DFT results

* BaMg2AuSi (space group I4mm): HSEsol density of states within about 0.2 eV of the Fermi level 0.340 states/eV per atom
* HfPdZn₄ (space group P4/mmm, no. 123), neutral antisite palladium on the zinc sublattice (13-fold site), 24 atoms per supercell, pure elements as reference: DFT (r2SCAN) defect formation energy -0.93 eV
* K₂PtTeSe (space group C2/m, no. 12): MS-PBEl (remark: doubtful) hole mass (harmonic mean over directions) 1.539 m_e
* WMo₃Se₆Te₂ (space group Cm, no. 8), substitutional phosphorus on the selenium site (site 6 of 6), on 1 of 12 sublattice sites: r2SCAN+D3(BJ) substitution energy 1.18 eV
* In₂ZrCl₆ (space group C2/m, no. 12), (001) facet, 17.2-Å-thick slab: DFT (PBEsol) electron affinity 4.25 eV
* cadmium(II) telluride, substitutional niobium on the cadmium site, dopant: Nb, 12.5%: M06-SX (remark: doubtful) calculated widest gap near the Fermi level 0.749 eV [experiment: undoped CdTe (cubic, F-43m): band gap = 1.45 eV]
* Au₂AgZn (space group P4/mmm, no. 123): r2SCAN+SOC volume 16.4 Å³ per atom
* ZrTiSn (space group P4/nmm, no. 129), (100) facet, 9.9-Å-thick slab: hybrid DFT (HSE06) work function 3.95 eV
* Zr₄CuC₂N (space group R3̄m, no. 166), (112̄0) facet, 4.9-Å-thick slab: DFT (PBEsol) calculated band gap 0.00 eV
* ZrTeS₄ (space group C2/m, no. 12), sheet, 5L: HSE06+D3 mean distance to the nearest neighbour 2.577 Å, height between the outermost atoms 27.01 Å, mean spacing of the layers 6.021 Å
* WTi₂O₆ (space group P3̄1m, no. 162), (101̄0) facet, 17.2-Å-thick slab: hybrid DFT (HSE06) work function 3.21 eV
* Ti₅NbRu₆ (space group Immm, no. 71), (001) facet, 19.5-Å-thick slab: hybrid DFT (HSE06) work function 4.56 eV